DFT results

ωB97M-V without VV10//ωB97X-D3(BJ) predicts that gaseous AsMe2(NCO) (name: (isocyanato)dimethylarsine) (remark: not checked against measurements) has an orientationally averaged static electronic polarizability of 11.9 Å3. ωB97M-V/SMD//B3LYP-D4 predicts that the aqueous reaction Si(CH3)2(OSiH3)2 + HF → SiF(CH3)2(OSiH3) + SiH3(OH) (undissociated molecules at 1 mol/L in pure water, no explicit solvent) (remark: checked against only a few measurements; the continuum hydrates HF too weakly) has a free energy of reaction ΔGr (T = 25 °C) of -33.5 kJ/mol and an electronic reaction energy ΔE of -27.9 kJ/mol. DFT (PBEsol) predicts that Ca-substituted m-phase HfO2 (P21/c) with a Ca cation fraction of 9.38% and a compensating O-vacancy fraction of 4.69% (stress-free, Hf29Ca3O61 SQS supercell, one configuration) (remark: not checked against measurements) has a one third of the trace of the optical dielectric tensor of 4.74. harmonic transition-state theory on rev-vdW-DF2 gives SiH2F_ads → SiH2_ads + F_ads on silicon-terminated NiSi2(111) (remark: this method missed its lab check on barriers) a log10(k1/s⁻¹), forward step, T = 200 °C of 3.8, a log10(k1/s⁻¹), forward step, T = 300 °C of 5.3, a log10(k1/s⁻¹), forward step, T = 400 °C of 6.3 and a base-10 logarithm of the per-site reverse rate constant in s⁻¹ at 300 °C and unit coverages of 4.6. ωB97M-V//ωB97X-D3(BJ) gives gas-phase decomposition of the SiCl(NCO)⁻ anion to NCO⁻ and neutral SiCl (remark: not checked against measurements) a reaction energy for dissociation at 0 K of 2.39 eV. DFT (PBEsol) predicts that the band of the Si-Si stretch of SiH3 bonded to Si (mixed with the motion of the slab's own bonds; one mode per cell) at the reacting site after the step SiH4(g) → SiH3* + H* (at the two atoms of one dimer (bare Si and bare Si)) on clean Si0.25Ge0.75(001)-2×1 (2.5 nm² per periodic cell) (remark: the product may have lower forms) has a mean internuclear distance r of the bonds taking part in the stretch of 2.337 Å. rev-vdW-DF2 predicts that an ordered monolayer of the carboxylic acid C7H6O2 (R-COOH → RCOO* + H*, R = phenyl, H* on a surface anion) on bare monoclinic ZrO2(-111) (4.51 molecules per nm², 2 per cell) (remark: this kind of calculation missed its lab check) has a molecular layer thickness, taken as the vertical distance from the uncoated surface's top atom to the layer's top atom, H not counted of 5.9 Å. RPBE//rev-vdW-DF2 predicts that the CF3C(O)2CHC(CF3)O* fragmentation step giving CHC(CF3)O* + CF3C(O)O* on an Rh(211) slab (remark: the top lies below the separated reactants or products) has a reaction barrier measured from the adsorbed reactant of -0.10 eV.